Simulation summary

Formula & Space group & Case & Functional & Remark & (001) out-of-plane strain [%] \\
\hline
titanium niobium oxide (TiNbO4) & I-4m2 & (001) biaxial strain, ε = -1.2% & DFT-PBEsol & - & 2.430 \\
strontium gold silicide (SrAuSi3) & I4mm & (001) biaxial strain, ε = +2.25% & DFT-PBEsol & - & -2.031 \\
stannite-type copper cadmium tin selenide & - & (001) biaxial strain, ε = +3% & DFT-PBE & doubtful & -3.885 \\
NaLuO2 & I41/amd & +1.5% biaxial strain in the (001) plane & DFT-PBE & - & -1.387 \\
ordered Sn0.1Si0.4Ge0.5 & I-4m2 & (001) biaxial strain, ε = -2.4% & DFT-PBE & - & 1.731 \\
Mn6SiSnC2 & P4/mmm & +1.2% biaxial strain in the (001) plane & DFT-PBEsol & - & -0.594 \\
ordered Si2.5Ge0.5C2 & I-4 & (001) biaxial strain, ε = +0.5% & DFT-PBE & - & -0.330 \\
layered perovskite KLaTiO4 & - & (001) biaxial strain, ε = +0.8% & DFT-r2SCAN & - & -0.889 \\
SrCa6Cd & P4/mmm & -1.6% biaxial strain in the (001) plane & DFT-PBEsol & - & 2.386 \\
lithium zinc oxide (Li6ZnO4) & P4_2/nmc & (001) biaxial strain, ε = +0.5% & DFT-PBE & - & -0.241 \\
K2OsCl5Br & I4mm & +3% biaxial strain in the (001) plane & DFT-PBE & - & -3.355 \\
magnesium zinc oxide (Mg2ZnO3) & C2/m & (001) biaxial strain, ε = -2% & DFT-PBEsol & - & 1.506 \\
Ca2Cu6P5 & I4/mmm & -2% biaxial strain in the (001) plane & DFT-PBE & doubtful & 1.873 \\
strontium hafnium tin oxide (Sr2HfSnO6) & I4/m & (001) biaxial strain, ε = +1.5% & DFT-PBEsol & - & -0.851 \\
SnSi6C7 & I-4m2 & (001) biaxial strain, ε = +2% & DFT-PBE & - & -1.430 \\
Cd3SeTe2 & I-4m2 & (001) biaxial strain, ε = +0.8% & DFT-PBEsol & - & -1.143 \\
platinous sulfide & P4_2/mmc & (001) biaxial strain, ε = +0.75% & DFT-PBEsol & - & -0.632 \\
sodium lanthanum titanium oxide (Na2La2Ti3O10) & I4/mmm & (001) biaxial strain, ε = +1.5% & DFT-PBEsol & - & -1.383 \\
barium titanium tin oxide (Ba2TiSnO6) & P4/mmm & (001) biaxial strain, ε = -1% & DFT-r2SCAN & - & 0.692 \\
chalcopyrite copper gallium ditelluride & - & (001) biaxial strain, ε = +0.8% & DFT-PBE & - & -0.879 \\
ReMn5Pt2 intermetallic & P4/mmm & (001) biaxial strain, ε = -3% & DFT-PBE & - & 2.375 \\
chromium orthoniobate & I-4m2 & (001) biaxial strain, ε = +3% & DFT-r2SCAN & - & -2.668 \\
yttrium titanium germanide (YTiGe) & P4/nmm & (001) biaxial strain, ε = +2.4% & DFT-PBEsol & - & -1.540 \\
Fe2Co3Ni3 intermetallic & P-4m2 & (001) biaxial strain, ε = -0.5% & DFT (LDA) & - & 0.600 \\
ordered MgS0.25Se0.25Te0.5 & P-42m & (001) biaxial strain, ε = +1% & DFT-PBEsol & - & -1.535 \\
PdPbBi & I4mm & +1% biaxial strain in the (001) plane & PBE+D3(BJ) & - & -0.976 \\
ordered W0.75Mo0.25O3 & P4 & (001) biaxial strain, ε = +1% & DFT-PBEsol & - & -0.240 \\
stannite copper cadmium tin sulphide & I-42m & (001) biaxial strain, ε = -1.2% & DFT-r2SCAN & - & 1.595 \\
Ni3Fe intermetallic & I4/mmm & (001) biaxial strain, ε = +2.4% & DFT-PBEsol & - & -2.861 \\
yttrium scandium gallium nitride (YSc2GaN4) & P4/mmm & (001) biaxial strain, ε = +0.75% & DFT-PBE & - & -0.509 \\
hafnium niobium carbide (HfNbC2) & P4/mmm & (001) biaxial strain, ε = +3% & DFT-PBEsol & - & -1.038 \\
ordered Sr0.5Ca0.5Mo0.5W0.5O4 & I-4 & (001) biaxial strain, ε = +2% & DFT-PBE & - & -1.617 \\